Calculated properties

Q: What does r2SCAN+rVV10 give for the reaction O-H* + (O)2Zr(NEtMe)2* → (O)3Zr(NEtMe)* + HNEtMe (later ligand exchange; following O-H* + Zr(NEtMe)4 → O-Zr(NEtMe)3* + HNEtMe and then O-H* + O-Zr(NEtMe)3* → (O)2Zr(NEtMe)2* + HNEtMe; the grafted Zr is bonded to two O of the surface) on amorphous SiO2 with a surface OH density of 4.1 nm⁻² (cell area 1.45 nm²) (remark: may be largely strain; one patch of a glass that a learned potential made)?
A: The zero-point correction to the reaction energy (to the separated products) is 0.03 eV.